Formula; Space group; System; Functional; Result
orthorhombic Zr₅Si₃; Fmmm, No. 69; tungsten substituting for zirconium (14-fold site), 1 of 20 replaced; r2SCAN; electronic DOS in a window of about ±0.4 eV centered on the Fermi energy 0.848 states/eV per atom
orthorhombic BaCaHgBi₂(010) slab; Cmc2₁, No. 36; 9.3 Å thick film; HISS+SOC; valence band maximum below the vacuum level 2.04 eV
Si4CGe3; P-4m2; -; GFN1-xTB (tight binding); electronic DOS in a window of about ±0.4 eV centered on the Fermi energy 0.078 states/eV per atom
tetragonal TiAl₈; I4/mmm, No. 139; -; LDA; electronic DOS in a window of about ±0.2 eV centered on the Fermi energy 0.553 states/eV per atom